| compound | space group | case | method | remark | ²⁷Al principal hyperfine constant Aii (smallest in magnitude) [MHz] | intermediate-magnitude principal component of A(²⁷Al) [MHz] | ²⁷Al principal hyperfine constant Aii (largest in magnitude) [MHz] |
|---|---|---|---|---|---|---|---|
| α-aluminium oxide | R-3c | nearest-neighbor Zn(Al)–Zr(Al) pair, charge +1, spin 1/2, about C1 symmetry, nucleus: Al with 6 O at 1.82 to 2.00 Å, 1.86 Å from the atom with the most spin | hybrid DFT (HSE06) | the isotropic part lacks core polarization | -24.4 | -27.5 | -28.1 |